| Formula | System | Theory | Remark | Diffusion barrier at -1.5% volume change under isotropic (hydrostatic) strain [eV] | Diffusion barrier at +1.5% volume change under isotropic (hydrostatic) strain [eV] | Migration barrier Em (ε_biaxial = -2%, (001) plane) [eV] | Migration barrier Em (ε_biaxial = +2%, (001) plane) [eV] | Minimum hopping barrier among orientations at ε = -1% under uniaxial stress σ ∥ [100] [eV] | Minimum hopping barrier among orientations at ε = +1% under uniaxial stress σ ∥ [100] [eV] |
|---|---|---|---|---|---|---|---|---|---|
| 4H-SiC | Mg_i diffusion, path: the lowest for long-range travel within one plane, charge +2 | r2SCAN meta-GGA | not checked against measurements | 2.589 | 2.421 | 2.312 | 2.652 | 2.440 | 2.521 |